(100)-oriented tetragonal TiSc4As5 surface (I4/m, No. 87), 8.4 Å film; SCAN+rVV10; density of states N(E) averaged over approximately E_F ± 0.2 eV 0.426 states/eV per atom
orthorhombic Y4S3O4 (Amm2, No. 38), N-for-O substitution (N(O)) (site 2 of 3), 1 in 12; CAM-B3LYP; calculated electronic gap between occupied and empty levels 3.049 eV; total magnetic moment per cell 1 μ_B; highest spin magnetic moment among all atomic sites 0.753 μ_B
(110)-oriented cubic MoW2Nb surface (F-43m, No. 216), 9.0 Å film; HSE12 (remark: doubtful); density of states N(E) averaged over approximately E_F ± 0.2 eV 0.469 states/eV per atom
cubic dilithium oxide (Li2O) (Fm-3m, No. 225); r2SCAN; calculated largest gap near E_F 5.713 eV; calculated electronic gap between occupied and empty levels 5.713 eV [experiment: band gap 8.0 eV (single crystal)]
lithium niobate-type zinc metagermanate, Fe-for-Zn substitution (Fe(Zn)), 1 in 8; optPBE-vdW; total magnetic moment per cell 4.074 μ_B; highest spin magnetic moment among all atomic sites 3.574 μ_B
TiSnS2Se2 (Cm); LDA (remark: doubtful: the average over energy may be far from the value at the Fermi level itself, and can even change the other way); density of states N(E) averaged over approximately E_F ± 0.4 eV 0.318 states/eV per atom
orthorhombic NiCoFe5Mn (Immm, No. 71), neutral Ni vacancy (V(Ni)), 32-atom cell, from the pure elements; PBEsol; formation energy 1.74 eV
(100)-oriented tetragonal Zn2Rh2Y surface (P4/mbm, No. 127), 10.8 Å film; r²SCAN+D3(BJ)-ATM; vacuum work function 4.43 eV
orthorhombic Cu5Pd2Rh (Fmmm, No. 69), Zn-for-Rh substitution (Zn(Rh)), 1 in 4; PBEsol; substitutional energy -1.08 eV
tetragonal SnAg2BeS4 (I-42m, No. 121); HSE06; electron effective mass 0.23 m_0
(11-20)-oriented rhombohedral AuLiH2 surface (R-3m, No. 166), 7.8 Å film; r2SCAN; E_vac − E_CBM 3.50 eV
rhombohedral CuAgF6 (R-3, No. 148), Au-for-Cu substitution (Au(Cu)), 1 in 4; r2SCAN (remark: doubtful: two programs disagree under PBEsol); substitutional energy 1.63 eV
rhombohedral BiCu2KCl6 (R-3, No. 148), neutral Bi vacancy (V(Bi)), 40-atom cell, from the pure elements; r2SCAN; formation energy 1.63 eV
MgCdZnS3 (Cm), neutral Mg-on-Cd antisite, 36-atom cell, from the pure elements; PET-OMat-S (machine-learned potential); formation energy -1.54 eV
monoclinic Zn3Cd2Se2Te3 (Cm, No. 8); PBEsol; electron effective mass 0.07 m_0
(10-10)-oriented hexagonal Rh5Cr surface (P-62m, No. 189), 12.0 Å film; PBEsol; density of states N(E) averaged over approximately E_F ± 0.2 eV 1.461 states/eV per atom